Simulation summary

Compound; Symmetry; Theory; Remark; Result
Re2N3F3; C2, monoclinic; PBE; doubtful; mean density of states in a window of roughly ±0.2 eV centred on EF 0.125 states/eV per atom
Li4YNbN4; P2/m, monoclinic; PET-OMat-S (machine-learned potential); -; ΔEf -0.97 eV per atom